Simulation summary

With self-consistent HSE06 on r2SCAN+rVV10 geometries, we obtain for an MFM capacitor at 0 V (ferroelectric: Pca21 Hf0.5Zr0.5O2 (001), both electrodes: Co-terminated CoSi2 (001)) (monodomain ordered-alloy film 8 cation layers thick, fluorite-type CoSi2 strained into registry with it, atomically sharp interfaces, cubic fluorite taken as zero polarization) (remark: not checked against measurements; the electrode is strained by up to 5.1%; sensitive to the k-mesh; a hybrid is unreliable in the metal) a normal component of the electric field within the film (negative if directed against the polarisation) of 9.9 MV/cm.
Calculations on the SnS-type monolayer Pb2SeTe with Pb and Se in the upper half and Pb and Te in the lower half (structure relaxed starting from a polar configuration) with DFT-r2SCAN (remark: not checked against measurements) yield an in-plane lattice constant along armchair of 4.602 Å, an in-plane lattice constant along zigzag of 4.504 Å, a thickness t between the top and bottom planes of atoms of 3.01 Å, a polar metal displacement (armchair direction) of 0.201 Å, a 2D polarisation P∥ parallel to the layer of 143 pC/m and an electrostatic potential difference (top vacuum minus bottom vacuum) of 0.141 V.
Calculations on bulk BP (F-43m) in which C substitutes for 3.12% of the B (N_C = 1.3×10²¹ cm⁻³) (neutral dopants on a regular lattice, r2SCAN cell of the dopant-free crystal, SOC off) with HSE06 on r2SCAN geometries (remark: not checked against measurements) yield a ΔEV on doping (host-core aligned) of -0.071 eV, a Bloch character retained by the valence band edge of 99 %, a C character at the top of the valence band of 1.1 %, a ΔEC on doping (host-core aligned) of -0.139 eV, a remaining spectral weight at the bottom of the conduction band of 94 % and a C character of the CBM of 4.2 %.
Calculations on Sc on Mg's site next to Ti on Mg's site in MgO (space group Fm-3m) (in its lowest form at each charge) with DFT-r2SCAN (remark: the pair may not be bound; not checked against measurements) yield a (2+/1+) charge transition level above the VBM of 3.50 eV, a pressure coefficient of the (+2/+1) charge transition level with respect to the valence band edge of -6 meV/GPa and a ∂(E_CBM − ε(+2/+1))/∂P of 67 meV/GPa.
With HSE06+D3(BJ), we obtain for an O vacancy near the interface of amorphous HfO2 on monolayer WSe2 (4.6 Å into the amorphous HfO2 from interface 1, at a site bonded to 4 Hf) (remark: one site in one model; a metastable level; this method missed its lab check) a frozen-geometry 0 → +1 transition level above the valence-band top of monolayer WSe2 of 0.57 eV, a reorganisation energy released in charge state +1 after vertical charge transition from 0 of 0.98 eV and a ΔQ (+1/0) of 4.0 amu^½ Å.
With r2SCAN+rVV10//rev-vdW-DF2, we obtain for the reaction HfCp2Cl* → HfCpCl* + (Cp)* on Si-terminated HfSi(210) (axes b < c < a) (remark: this method puts whole depositions too far uphill) a reaction energy at infinite separation of the adsorbed species of -0.42 eV.
With DFT-HSE06, we obtain for interstitial H near the interfaces of ZrO2 on an interfacial SiO2 layer on Si(001) (2.1 Angstrom into the amorphous SiO2 layer from interface 2, the first SiO2–ZrO2 interface, bonded to 1 O at charge +1, to 1 Zr at charge -1) (remark: one site in one model; this method missed its lab check; includes rebonding) a ΔQ (+1/-1) of 9.7 amu^½ Å.
With PBEsol on r2SCAN geometries, we obtain for an extra Ag atom in hydrogenated amorphous silicon carbonitride (SiCN:H) with 21% H (mean over cells' lowest sites) (remark: not checked against measurements; the glass is a bond-switching model; the guest binds to a flaw of the glass in some cells) a (1+/1-) charge transition level above the VBM of 1.24 eV.